Simulation summary

Task: estimate the DFT-HSE06 result for a V_N carrying 2 extra H atoms near the Si3N4 interface with the polar faces of GaN (6.0 Å into the GaN from interface 2, the N face, (000-1), of GaN against Si3N4) (remark: one site in one model; its depth differs with its charge; not checked against measurements).
Answer: binding energy (positive if bound) relative to 2 separate atoms of interstitial H 4.9 Å into the GaN (Fermi level at the VBM of GaN) -0.37 eV and binding energy (positive if bound) relative to 2 separate atoms of interstitial H 4.9 Å into the GaN (Fermi level at mid-gap of GaN) 0.27 eV